{"compound": "Sc4InAl2N7", "space_group": "Cm, No. 8", "system": "neutral In_Sc (site 1 of 4), 42-atom supercell, referenced to the pure elements", "method": "PBEsol", "energy of formation [eV]": 4.75}
{"compound": "Pd6BiO8", "space_group": "Fm-3m, No. 225", "system": "neutral Bi_Pd, 30-atom supercell, referenced to the pure elements", "method": "r2SCAN", "energy of formation [eV]": -0.61}
{"compound": "Ga6Se5S", "space_group": "P3m1", "system": "neutral Ga vacancy (site 6 of 6), 36-atom cell, from the pure elements", "method": "PET-OMat-S (machine-learned potential)", "remark": "doubtful: it includes the strain energy of another functional's geometry", "energy of formation [eV]": 2.36}
{"compound": "CaMg6Cu6", "space_group": "P6/mmm, No. 191", "system": "neutral Ca_Mg (14-fold site), 39-atom supercell, referenced to the pure elements", "method": "PBEsol", "energy of formation [eV]": 0.31}
{"compound": "Zr2RuGa8", "space_group": "P4/mmm, No. 123", "system": "neutral Va_Ru, 44-atom supercell, referenced to the pure elements", "method": "r2SCAN", "energy of formation [eV]": 1.44}
{"compound": "Ti3In", "space_group": "Pm-3m, No. 221", "system": "neutral Va_Ti, In-rich environment, 32 atoms per supercell", "method": "HSE06", "remark": "doubtful: it includes the strain energy of another functional's geometry", "energy of formation [eV]": 1.75}
{"compound": "MgCdZn2Se4", "space_group": "P3m1, No. 156", "system": "neutral Zn_i, 32-atom supercell, referenced to the pure elements", "method": "optB88-vdW", "remark": "doubtful: it includes the strain energy of another functional's geometry", "energy of formation [eV]": 1.90}
{"compound": "orthorhombic TiNiSi", "system": "neutral Va_Si, 24-atom supercell, referenced to the pure elements", "method": "HSE06", "remark": "doubtful: it includes the strain energy of another functional's geometry", "energy of formation [eV]": 4.08}
{"compound": "YNi4Zn8", "space_group": "C2/m, No. 12", "system": "neutral C_i, 26-atom supercell, referenced to the pure elements", "method": "r2SCAN", "energy of formation [eV]": 2.10}
{"compound": "Ta2MoN3", "space_group": "P-6m2, No. 187", "system": "neutral Mo_Ta, 24-atom supercell, referenced to the pure elements", "method": "BEEF-vdW", "energy of formation [eV]": 1.40}
{"compound": "K3ZnF6", "space_group": "I4/m, No. 87", "system": "neutral F_i, 30-atom supercell, referenced to the pure elements", "method": "SevenNet-l3i5 (machine-learned potential)", "energy of formation [eV]": -0.30}
{"compound": "Cd7S4Se2Te", "space_group": "R3m, No. 160", "system": "neutral Va_Se (site 2 of 2), 42-atom supercell, referenced to the pure elements", "method": "LDA", "remark": "doubtful: it includes the strain energy of another functional's geometry", "energy of formation [eV]": 3.13}
{"compound": "Zr4GaSb", "space_group": "P4/mcc, No. 124", "system": "neutral H_i, 24-atom supercell, referenced to the pure elements", "method": "PET-MAD-S 1.6 (machine-learned potential)", "energy of formation [eV]": -0.77}
{"compound": "Mg2CdZnO4", "space_group": "P4/mmm, No. 123", "system": "neutral Va_O (next to 1 Cd, 3 Mg and 2 Zn), 32-atom supercell, referenced to the pure elements", "method": "MACE-MPA-0 (machine-learned potential)", "energy of formation [eV]": 4.73}
{"compound": "Y6GaSn2", "space_group": "P-62m, No. 189", "system": "neutral Va_Sn, 27-atom supercell, referenced to the pure elements", "method": "SOGGA11", "remark": "doubtful: it includes the strain energy of another functional's geometry", "energy of formation [eV]": 3.25}
{"compound": "MgCd5Te6", "space_group": "R3", "system": "neutral Te interstitial, 24-atom cell, from the pure elements", "method": "MACE-MPA-0 (machine-learned potential)", "energy of formation [eV]": 1.36}